Calculated properties

We ran r2SCAN on YZrIr in P-62m and found that its N(EF) including spin-orbit coupling is 0.84 per eV per atom and its binding energy per atom relative to free atoms (SOC included) is 6.11 eV per atom.

We ran r2SCAN on the V-W-Pd compound V5W4Pd in P4/mmm, tetragonal and found that its N(EF) including spin-orbit coupling is 0.80 per eV per atom.